According to HSE06, RaPtBr5Cl in Cm, #8 has an average nearest-neighbor distance for chlorine atoms of 2.335 Å and an average nearest-neighbor distance for bromine atoms of 2.473 Å.
According to r2SCAN, Cs2GeBr3Cl2I in Cm, #8 has an average nearest-neighbor distance for chlorine atoms of 2.310 Å and an average nearest-neighbor distance for bromine atoms of 2.516 Å.
At the HSE06 level, CsRbH2Br2Cl2 in C2 shows an average nearest-neighbor distance for chlorine atoms of 1.397 Å and an average nearest-neighbor distance for bromine atoms of 1.930 Å.
At the HSE06 level, FrAgSnCl4F2 in C2 shows an average nearest-neighbor distance for chlorine atoms of 2.448 Å.
According to HSE06, Rb3RhCl2F4 in C2/m has an average nearest-neighbor distance for chlorine atoms of 2.353 Å and an average nearest-neighbor distance for fluorine atoms of 1.984 Å.
According to r2SCAN, RbCaVI4Cl2 in C2, #5 has an average nearest-neighbor distance for chlorine atoms of 2.389 Å and an average nearest-neighbor distance for iodine atoms of 2.807 Å.
At the r2SCAN level, Cs2WOBr3Cl2 in Fmm2, #42 shows an average nearest-neighbor distance for chlorine atoms of 2.391 Å.
According to r2SCAN, Tl4Cr2F2I5Cl in C2/m, #12 has an average nearest-neighbor distance for chlorine atoms of 2.792 Å and an average nearest-neighbor distance for iodine atoms of 2.917 Å.
At the HSE06 level, Cs2AgAuCl6 in I4/mmm, #139 (remark: doubtful: two programs disagree under PBEsol) shows an average nearest-neighbor distance for chlorine atoms of 2.329 Å.